DFT results

When Zr4NiGa [I422] is calculated with DFT (r2SCAN), the unscreened free-electron (Drude) plasma energy is 2.86 eV, the minimum principal-axis bare plasma energy ħω_p,min is 2.46 eV, the lowest plasmon energy ħω_pl is 16.78 eV, the −Re(ε)/Im(ε) at a wavelength of 633 nm is 0.31, the total solar absorptance of an opaque surface is 36 % and the visible light transmittance of a 10 nm film is 25 %.